{"formula": "Ti-V-W compound Ti2V4W3", "sg": "P-3m1", "case": "(10-10) slab, film thickness 11.3 Å", "xc": "r²SCAN", "average DOS within approximately ±0.2 eV of the Fermi level [states/eV per atom]": 1.429}
{"formula": "Sr2In3GaO8 (strontium indium gallium oxide)", "sg": "R-3m", "xc": "r²SCAN", "CBM effective mass [mₑ]": 0.30}
{"formula": "rutile vanadium dioxide", "case": "(100) slab, film thickness 4.5 Å", "xc": "r²SCAN", "mean nearest-neighbour (NN) spacing [angstrom]": 1.796, "geometric slab thickness excluding atomic radii [angstrom]": 4.140, "shortest interatomic distance [angstrom]": 1.792}
{"formula": "KBa2BiO5 (potassium barium bismuth oxide)", "sg": "Immm", "case": "(100) slab, film thickness 8.6 Å", "xc": "HSE", "surface formation energy [J/m²]": 0.5}
{"formula": "Cd3STe2", "sg": "P1", "xc": "DFT-LDA", "theoretical electronic gap between occupied and empty levels [eV]": 0.000}
{"formula": "Zr-Zn-Ga compound Zr2ZnGa3", "sg": "R-3m", "case": "neutral V_Zr, 24-atom supercell", "xc": "r²SCAN", "average outward displacement of the defect's nearest neighbors [angstrom]": 0.002, "maximum change in position of a host atom [angstrom]": 0.168}
{"formula": "CuMnBiSe3 (copper manganese bismuth selenide)", "sg": "P2_1/m", "case": "(010) slab, film thickness 3.9 Å", "xc": "r²SCAN+rVV10", "remark": "not the ground state", "magnetic moment per atom [μ_B/atom]": 0.8}
{"formula": "MgZn7S4Se4", "sg": "P3m1", "xc": "HSE", "formation energy per atom [eV per atom]": -1.0}
{"formula": "ScBiO3 (scandium bismuth oxide)", "sg": "P2_1/c", "case": "(001) slab, film thickness 15.0 Å", "xc": "HSE", "theoretical Eg (direct) [eV]": 4.122}
{"formula": "Sc5TiIn6", "sg": "Immm", "case": "(001) surface, 13.3 Å film", "xc": "HISS", "theoretical electronic band gap [eV]": 0.0}
{"formula": "K2CdGeSe4", "sg": "I-42m", "case": "(001) slab, film thickness 6.8 Å", "xc": "PET-MAD-S 1.6 (machine-learned potential)", "surface formation energy [J/m²]": 0.7}
{"formula": "Ta-Mo-Zn compound Ta2MoZn", "sg": "P4/mmm", "case": "neutral Ta_Zn, supercell size: 32 atoms, reference: pure elements", "xc": "PET-MAD-S 1.6 (machine-learned potential)", "E_f [eV]": 0.3}
{"formula": "ScTi2Ga4", "sg": "I4/mmm", "case": "(101) surface, 16.6 Å film", "xc": "HISS", "theoretical electronic band gap [eV]": 0.0}
{"formula": "CaV3O8", "sg": "C2/m", "case": "(110) surface, 14.0 Å film", "xc": "LDA+U", "magnetic moment per atom [μ_B/atom]": 0.1}
{"formula": "Cs2OsCl6", "sg": "Fm-3m", "case": "(111) surface, 11.7 Å film", "xc": "r²SCAN", "surface formation energy [J/m²]": 0.1}
{"formula": "Ti-Co-Ni-Al compound TiCoNi2Al4", "sg": "P4/mmm", "xc": "HSE", "average DOS within approximately ±0.4 eV of the Fermi level [states/eV per atom]": 0.325}